Simulation summary

We ran ωB97M-V//ωB97X-D3(BJ) on the gas-phase dissociation RuH2Cl2⁺ (rearranged) → RuH2Cl⁺ (rearranged) + Cl (remark: not checked against measurements; a ground state's spin is unsure) and found that its fragmentation energy at 0 K is 2.86 eV.

When the splitting of Ga(CF3)2⁺ in vacuum into neutral Ga(CF3) and the CF3 cation is calculated with ωB97M-V//ωB97X-D3(BJ) (remark: not checked against measurements), the fragmentation energy at 0 K is 2.07 eV.

When the gas-phase dissociation SnHF2⁻ → SnF2 + H⁻ is calculated with ωB97M-V//ωB97X-D3(BJ) (remark: not checked against measurements), the fragmentation energy at 0 K is 3.05 eV.

We ran ωB97M-V//ωB97X-D3(BJ) on the gas-phase dissociation TiCl3(OEt)⁻ → TiCl3⁻ + OEt (remark: not checked against measurements; a structure keeps a stray imaginary mode) and found that its fragmentation energy at 0 K is 4.05 eV.

When the gas-phase dissociation InBr3(OMe2)⁺ → InBr3 + Me2O⁺ is calculated with ωB97M-V//ωB97X-D3(BJ) (remark: not checked against measurements), the fragmentation energy at 0 K is 1.29 eV.

We ran ωB97M-V//ωB97X-D3(BJ) on the gas-phase dissociation AsH(tBu)⁻ → As(tBu)⁻ + H (remark: not checked against measurements) and found that its fragmentation energy at 0 K is 3.09 eV.

When the gas-phase dissociation AlMeF2⁺ → AlF2 + CH3⁺ is calculated with ωB97M-V//ωB97X-D3(BJ) (remark: not checked against measurements), the fragmentation energy at 0 K is 2.70 eV.

We ran ωB97M-V//ωB97X-D3(BJ) on the gas-phase dissociation SiClBr2I⁺ → SiClBrI + Br⁺ (remark: not checked against measurements) and found that its fragmentation energy at 0 K is 5.73 eV.